First-principles data

LDA gives MnFe3Pt2Pd2 (Pmmm) a mean density of states in a window of roughly ±0.2 eV centred on E_F of 1.222 states/eV per atom, a spin polarisation of the electronic states near the Fermi level of -34.65 % and a maximum spin magnetic moment on a single atom of 3.056 μ_B. LDA predicts that NbMnO4 (Cmmm) (remark: not the ground state; doubtful) has a mean atomic volume of 10 Å³/atom. GGA-PBE predicts that D022 Ga3Ta (under 6 GPa pressure) (remark: doubtful) has a direction-averaged Drude plasma frequency of 2.465 eV, an in-plane Drude plasma frequency of 2.441 eV, a c-axis Drude plasma frequency of 2.511 eV and a (ρλ)_ab of 46.36 10⁻¹⁶ Ω m². GGA-PBE gives Ca3Zr2O7 (I4/mmm) (on the lattice of Sr3Zr2O7) an average distance from each atom to its closest neighbor of 2.196 Å and an avg. 1NN shell distance (Ca site) of 2.871 Å. PBE+D3 gives demicheleite-(Br) (bismuth thiobromide) (biaxially strained by -1.5% in the (100) plane) a hole effective mass (harmonic mean over directions) of 1.012 m₀, a strain energy E_s of 2.484 meV per atom and a ⟨σ_∥⟩ (tension positive) of -1.014 GPa. r2SCAN+SOC gives hexagonal close-packed elemental tantalum a mean density of states in a window of roughly ±0.2 eV centred on E_F of 1.210 states/eV per atom and an average Fermi velocity of 4.921 10⁵ m/s. PET-MAD-S 1.6 (machine-learned potential) predicts that TiZrHf2N4 (Pmm2) has an E_form of -1.9 eV per atom. GGA-PBE gives NiV2 (Fm-3m) a mean atomic volume of 15 Å³/atom. GGA-PBE gives ZnBaPF (P4/nmm) a hole effective mass (harmonic mean over directions) of 0.484 m₀. rSCAN gives HgSiNP (P3m1) (+0.75% uniaxial strain parallel to [11-20]) a mean atomic volume of 17 Å³/atom. PBE+D3(BJ) gives HfSTe (P3m1) (+1% uniaxial strain parallel to [11-20]) a unit-cell parameter a of 3.739 Å, a c of 6.230 Å, a crystal density of 7.401 g/cc, an average distance from each atom to its closest neighbor of 2.645 Å, a minimum first-shell distance around S of 2.529 Å and a distance from S to its farthest first-shell neighbor of 2.534 Å. GGA-PBEsol gives Zn2Hg2Se3Te (Pm) a minimum first-shell distance around Te of 2.614 Å and a distance from Te to its farthest first-shell neighbor of 2.753 Å.